Simulation summary

- monoclinic Cu1 Mg4 Ni3 O8 [#12]: r²SCAN+U calculated E_gap 1.54 eV
- Ca2ScNbO6 [P21/c]: DFT-r2SCAN rigidity modulus 96 GPa, Young modulus 241 GPa
- tetragonal Ag1 Si1 Zr2 [#85]: DFT-r2SCAN E_f -0.51 eV/atom
- orthorhombic Ir3 O8 W1 [#71]: DFT-r2SCAN atomic volume 10.9 Å3/atom